Within r2SCAN on HSE06 geometries, Ti on Hf's site next to interstitial H in HfZrO4 (Pc) (polar orthorhombic phase, Hf and Zr in alternate (001) planes, charge 0, spin 1/2, about C1 symmetry, nucleus: O with 1 H at 0.97 Å, 1 Ti at 2.15 Å, 1 Hf at 2.26 Å and 1 Zr at 2.33 Å, 2.15 Å from the atom with the most spin) is found to have a quadrupole coupling eQVzz/h of ¹⁷O of -6.28 MHz and a net spin on the atom (in its Voronoi cell) of 0.009 electrons.

Within r2SCAN on HSE06 geometries, a nearest-neighbor Nb_Zr–O_i pair in monoclinic ZrO2 (charge -2, spin 1/2, about C1 symmetry, nucleus: O with 3 Zr at 2.15 to 2.25 Å and 1 Nb at 2.33 Å, 2.33 Å from the atom with the most spin) is found to have a quadrupole coupling eQVzz/h of ¹⁷O of -0.74 MHz and a net spin on the atom (in its Voronoi cell) of 0.022 electrons.

W on Hf's site next to Y on Hf's site in monoclinic HfO2 (P21/c) (charge 0, spin 1/2, about C1 symmetry, nucleus: O with 1 W at 1.93 Å and 2 Hf at 2.16 to 2.17 Å, 1.93 Å from the atom with the most spin) was studied in PBEsol on HSE06 geometries (remark: the sign means little, as η is near 1), where its quadrupole coupling eQVzz/h of ¹⁷O equals -2.26 MHz.

Zr on Al's site next to interstitial H in alpha-Al2O3 (R-3c) (charge -1, spin 1/2, about C1 symmetry, nucleus: O with 3 Al at 1.81 to 1.90 Å and 1 Zr at 2.11 Å, 2.11 Å from the atom with the most spin) was studied in r2SCAN on HSE06 geometries, where its quadrupole coupling eQVzz/h of ¹⁷O equals 2.50 MHz and its net spin on the atom (in its Voronoi cell) equals 0.059 electrons.

Within r2SCAN on HSE06 geometries, a nearest-neighbor Hf_Si–S_O pair in alpha-quartz SiO2 (P3221) (charge +3, spin 1/2, about C1 symmetry, nucleus: O with 1 Si at 1.66 Å and 1 Hf at 1.89 Å, 2.93 Å from the atom with the most spin) is found to have a quadrupole coupling eQVzz/h of ¹⁷O of -2.81 MHz and a net spin on the atom (in its Voronoi cell) of 0.022 electrons.